Calculated properties

According to r²SCAN+rVV10, the reaction Cu* + 2 Htfac(g) → Cu(tfac)2(g) + H2(g) (tfac = trifluoroacetylacetonate) at the added Cu atom (originally bonded to 3 Cu) on Cu(111) with an adatom (periodic surface cell, 1.37 nm² in area) (remark: not checked against measurements) has an overall reaction energy per atom removed of 0.00 eV.
According to ωB97X-D3(BJ), gaseous MoO(NMe2)⁺ (triplet, cation of: (dimethylamido)oxomolybdenum) has a Mo-O distance of 1.635 Å, a Mo-N distance of 1.878 Å and a N-Mo-O angle of 127 degrees.
According to scalar-relativistic LDA, an isolated system of one neutral arsenic atom and one neutral technetium atom (most stable electronic state found, E = 0 for the dissociated atoms) (remark: not checked against measurements) has an interaction energy (0.7 Å apart) of 647.6 eV, an interaction energy (0.8 Å apart) of 393.7 eV, an interaction energy (0.9 Å apart) of 247.4 eV, an interaction energy (1 Å apart) of 156.5 eV, an interaction energy (1.1 Å apart) of 98.56 eV and an interaction energy (1.2 Å apart) of 61.32 eV.
According to r²SCAN+rVV10, P21/c-phase HfO<sub>2</sub> doped with molybdenum (12.5% of cation sites), charge-balanced by cation vacancies (6.25% of cation sites) (σ = 0, single SQS configuration, Hf<sub>26</sub>Mo<sub>4</sub>O<sub>64</sub>) has a mean Born effective charge of Mo of 5.88 e, a mean Born effective charge of Hf of 5.25 e and a mean Born effective charge of O of -2.50 e.